Computed values

* TiTaWAl (F-43m, no. 216): DFT-PBEsol E_f -0.17 eV atom⁻¹
* Mg4YCu2 (R-3m, no. 166), neutral C interstitial (C_i), 28-atom cell: DFT-HSE06 electronic density of states near the Fermi level (within about 0.4 eV) 0.312 states/eV per atom